We ran r²SCAN+rVV10 on orthorhombic SnBa2 in Pnma, orthorhombic and found that its formation energy is -0.79 eV/atom.

We ran HSE06 on rhombohedral PaLaO4 in R-3m, rhombohedral and found that its formation energy is -3.86 eV/atom.

When cubic SbI4 in P-43m, cubic is calculated with r²SCAN+rVV10, the formation energy is -0.14 eV/atom.

When rhombohedral BaCoS2O8 in R-3, rhombohedral is calculated with HSE06, the formation energy is -1.92 eV/atom.

When tetragonal Zn5Hg3Se8 in P-4, tetragonal is calculated with r²SCAN+rVV10, the formation energy is -0.59 eV/atom.

When orthorhombic TiZr in Pmmn, orthorhombic is calculated with r2SCAN, the formation energy is 0.10 eV/atom.

When orthorhombic TeO2 in Pbcn, orthorhombic is calculated with HSE06+D3, the formation energy is -0.96 eV/atom. In the lab, TeO2 (P41212) shows a formation enthalpy of -322.6 kJ/mol, or -1.115 eV/atom (298 K).

When hexagonal GaZn3Mg2 in P6_3/mmc, hexagonal is calculated with r2SCAN, the formation energy is -0.14 eV/atom.

We ran rev-vdW-DF2 on rhombohedral NdClF2 in R-3m, rhombohedral and found that its formation energy is -3.67 eV/atom.

When LiHoMgWN4 in Pc is calculated with PBEsol, the formation energy is -1.08 eV/atom.

When rhombohedral CsW6Sb2O26N in R3, rhombohedral is calculated with r²SCAN+U, the formation energy is -1.89 eV/atom.

When cubic ThB12 in Fm-3m, cubic is calculated with r2SCAN, the formation energy is -0.26 eV/atom.

We ran r2SCAN on rhombohedral Sn3Ba2O8 in R-3m, rhombohedral and found that its formation energy is -2.22 eV/atom.

We ran r2SCAN on reidite (ZrSiO4) in I4_1/a, tetragonal and found that its formation energy is -3.35 eV/atom. When ZrSiO4 (phase not stated) is measured, the formation enthalpy is -2024 kJ/mol, or -3.4961 eV/atom (single crystal, 298.15 K, derived from oxide decomposition equilibrium).

When monoclinic Bi2InY in P2_1/m, monoclinic is calculated with r²SCAN+rVV10, the formation energy is -0.55 eV/atom.

We ran rev-vdW-DF2 on rhombohedral ZnRh2 in R-3m, rhombohedral and found that its formation energy is -0.12 eV/atom.

When trigonal CuHo2Ge3 in P3m1, trigonal is calculated with r2SCAN, the formation energy is -0.65 eV/atom.

When tetragonal AlZn6Cu6 in I4/mmm, tetragonal is calculated with r2SCAN, the formation energy is -0.12 eV/atom.

When orthorhombic BaO2 in Pnnm, orthorhombic is calculated with r2SCAN, the formation energy is -2.02 eV/atom. Experiment gives BaO2 (tetragonal, I4/mmm) a formation enthalpy of -630 kJ/mol (298 K).

We ran r²SCAN+U on rhombohedral MgNiB2O6 in R-3, rhombohedral and found that its formation energy is -2.15 eV/atom.

When monoclinic PtTe4 in C2/m, monoclinic is calculated with r²SCAN+rVV10, the formation energy is -0.16 eV/atom.

We ran PBEsol on rhombohedral Zr3B4N in R-3m, rhombohedral and found that its formation energy is -1.26 eV/atom.

When cubic Ti2InLaO6 in Fm-3m, cubic is calculated with HSE06, the formation energy is -2.81 eV/atom.

When orthorhombic NbCuAgCsTe4 in Ama2, orthorhombic is calculated with r²SCAN+rVV10, the formation energy is -0.57 eV/atom.

We ran r²SCAN+rVV10 on monoclinic In4Ag2Se7 in C2, monoclinic and found that its formation energy is -0.57 eV/atom.

We ran HSE06 on trigonal AlLaN2 in P3_1, trigonal and found that its formation energy is -1.43 eV/atom.

When cubic Sn3Ac4 in I-43d, cubic (NSP calculation) is calculated with r2SCAN, the formation energy is -0.87 eV/atom.

We ran r²SCAN+rVV10 on orthorhombic KSe2 in Cmc2_1, orthorhombic and found that its formation energy is -0.76 eV/atom.

When Ag2In2Mo9Se11 in C2/c is calculated with HSE06, the formation energy is -0.54 eV/atom.

When trigonal Cu2SrLiSb2 in P-3m1, trigonal is calculated with r2SCAN, the formation energy is -0.58 eV/atom.

When monoclinic TiAl2O5 in C2/c, monoclinic is calculated with r2SCAN, the formation energy is -3.28 eV/atom. As measured, TiAl2O5 (Cmcm) has a formation enthalpy of -2625.5 kJ/mol (298 K).

We ran r²SCAN+U on trigonal LiZnCrP2O8 in P3, trigonal and found that its formation energy is -2.40 eV/atom.